{"formula": "CdZnSe2", "sg": "P3m1, #156", "case": "+0.5% uniaxial strain parallel to [0001]", "xc": "GGA-PBEsol", "mean atomic volume [Å³/atom]": 25.2}
{"formula": "Ga5AlN6", "sg": "P3m1, #156", "xc": "GGA-PBE", "a [Å]": 3.203, "unit-cell edge length c [Å]": 15.63, "volumetric mass density [g/cm3]": 5.496, "⟨dNN⟩ [Å]": 1.950}